SiH4/Si-terminated CoSi2(111) with an Co precoverage of 5.4 nm⁻², A = 1.12 nm² / r2SCAN+rVV10//rev-vdW-DF2 (remark: the same calculation in rev-vdW-DF2 missed its lab check on clean surfaces; may include the slab's own magnetism; an adsorbed state may be short-lived; it may split as it lands; it binds differently on the clean surface) / E_ads − E_ads(clean surface), positive if weaker: -1.38 eV
NO adsorbate on Ru(0001) predosed with 1.3 cod per square nanometre, 1.59 nm² cell, cod: 1,5-cyclooctadiene / r2SCAN+rVV10//rev-vdW-DF2 (remark: the same calculation in rev-vdW-DF2 missed its lab check on clean surfaces; the clean surface's cell may differ in width) / E_ads − E_ads(clean surface), positive if weaker: -0.13 eV
CHOH adsorbed on the Mo(110) surface precovered with 5.3 × 10^14 I atoms/cm², A = 1.12 nm² / r2SCAN+rVV10//rev-vdW-DF2 (remark: the same calculation in rev-vdW-DF2 missed its lab check on clean surfaces; an adsorbed state may be short-lived) / E_ads − E_ads(clean surface), positive if weaker: 0.68 eV
Pt(CH3)3Cp adsorbed on Si-terminated PtSi(011) (axes b < a < c) precovered with 17.7 Pt per nm², A = 1.58 nm² / optB88-vdW//rev-vdW-DF2 (remark: the same calculation in rev-vdW-DF2 missed its lab check on clean surfaces; it binds differently on the clean surface) / E_ads − E_ads(clean surface), positive if weaker: -1.14 eV